DFT results

## Nb2Co3Cu in R-3m, neutral Nb vacancy, 24-atom cell
r2SCAN results
mean outward displacement of first-shell atoms from the defect site: -0.050 Å
maximum change in position of a host atom: 0.265 Å

## Cd₂ZnSSe₂ in P3m1, neutral cadmium on the zinc site (next to 1 S and 3 Se), 36-atom cell
r2SCAN results
mean outward displacement of first-shell atoms from the defect site: 0.158 Å
maximum change in position of a host atom: 0.163 Å

## CeC₃O₆H₃ in R3m, neutral vacancy on the oxygen sublattice (3-fold site), 26-atom cell
PBEsol results
mean outward displacement of first-shell atoms from the defect site: -0.895 Å
maximum change in position of a host atom: 1.162 Å

## CaAuAl in Pnma, neutral vacancy on the calcium sublattice, 24-atom cell
r2SCAN results
mean outward displacement of first-shell atoms from the defect site: -0.033 Å
maximum change in position of a host atom: 0.192 Å

## BaAgO₂ in P4/mmm, neutral silver on the barium site, 32-atom cell
r2SCAN results
mean outward displacement of first-shell atoms from the defect site: 0.037 Å
maximum change in position of a host atom: 0.093 Å

## Ga4AsSb3 in P-4m2, neutral Sb vacancy (site 1 of 2), 32-atom cell
r2SCAN results
mean outward displacement of first-shell atoms from the defect site: -0.191 Å
maximum change in position of a host atom: 0.194 Å

## Zn₃Al in P4/mmm, neutral vacancy on the aluminum sublattice, 32-atom cell
r2SCAN results
mean outward displacement of first-shell atoms from the defect site: -0.058 Å
maximum change in position of a host atom: 0.101 Å

## K₄BeAs₂ in R3̄m, neutral vacancy on the potassium sublattice (4-fold site), 49-atom cell
r2SCAN results
mean outward displacement of first-shell atoms from the defect site: 0.269 Å
maximum change in position of a host atom: 0.482 Å

## Pd₇InBi₂Te₂ in I4/mmm, neutral indium on the tellurium site, 24-atom cell
r2SCAN results
mean outward displacement of first-shell atoms from the defect site: -0.016 Å
maximum change in position of a host atom: 0.101 Å

## YSc₄AlN₆ in Pmm2, neutral vacancy on the yttrium sublattice, 48-atom cell
r2SCAN results
mean outward displacement of first-shell atoms from the defect site: 0.063 Å
maximum change in position of a host atom: 0.117 Å

## YCoGe in P4/nmm, neutral Ge vacancy, 24-atom cell
r2SCAN results
mean outward displacement of first-shell atoms from the defect site: 0.069 Å
maximum change in position of a host atom: 0.102 Å

## CaY₂Se₄ in P2/m, neutral yttrium on the calcium site, 28-atom cell
r2SCAN results
mean outward displacement of first-shell atoms from the defect site: -0.061 Å
maximum change in position of a host atom: 0.072 Å

## Ca3Cu2Mn2As4 in P-3m1, neutral Ca vacancy (12-fold site), 33-atom cell
r2SCAN results
mean outward displacement of first-shell atoms from the defect site: -0.014 Å
maximum change in position of a host atom: 0.067 Å

## YHfCu10 in Pmmm, neutral Cu vacancy (site 1 of 5), 24-atom cell
r2SCAN results
mean outward displacement of first-shell atoms from the defect site: -0.112 Å
maximum change in position of a host atom: 0.197 Å

## La₂CoCuO₆ in R3̄, neutral cobalt on the copper site, 40-atom cell
PBEsol results
mean outward displacement of first-shell atoms from the defect site: -0.055 Å
maximum change in position of a host atom: 0.069 Å

## Mg2ZrRh in P4mm, neutral Mg vacancy (13-fold site), 32-atom cell
r2SCAN results
mean outward displacement of first-shell atoms from the defect site: -0.017 Å
maximum change in position of a host atom: 0.278 Å